| formula | case | theory | remark | result |
|---|---|---|---|---|
| amorphous In-Ga-Zn oxide (In:Ga:Zn = 2:1:2) | O atom (of those within 4 Å) whose 1s level changes most at an O vacancy (charge +2) | r²SCAN with a full core hole | such values missed their lab check; a learned potential made the glass; some sites include a lasting rearrangement of the glass | scatter (1σ) of the shift of the centroid of the O K-edge absorption (over 31 sites) 0.26 eV; shift of the centroid of the O K-edge absorption (relative to the same atom without the defect, mean over the 3 sites where it's bonded to 2 In and 1 Ga) 0.09 eV; shift of the centroid of the O K-edge absorption (relative to the same atom without the defect, mean over the 5 sites where it's bonded to 2 In, 1 Ga and 1 Zn) -0.24 eV; shift of the centroid of the O K-edge absorption (relative to the same atom without the defect, mean over the 3 sites where it's bonded to 2 In and 2 Zn) -0.22 eV; shift of the centroid of the O K-edge absorption (relative to the same atom without the defect, mean over the 3 sites where it's bonded to 3 In and 1 Zn) -0.14 eV; shift of the centroid of the O K-edge absorption (relative to the same atom without the defect, mean over the 4 sites where it's bonded to 1 In, 1 Ga and 1 Zn) 0.14 eV |
| amorphous indium gallium zinc oxide with an atomic ratio of In:Ga:Zn = 4:2:3 | hydroxyl's O at interstitial H (charge +1) | r²SCAN with half a core hole | such values missed their lab check; a learned potential made the glass; some sites aren't minima in HSE06; some sites include a lasting rearrangement of the glass | scatter (1σ) of the shift of the centroid of the O K-edge absorption (over 24 sites) 0.22 eV; shift of the centroid of the O K-edge absorption (relative to the same atom without the defect, mean over the 6 sites where it's bonded to 2 In and 1 Zn) 1.42 eV; shift of the centroid of the O K-edge absorption (relative to the same atom without the defect, mean over the 4 sites where it's bonded to 3 In) 1.41 eV |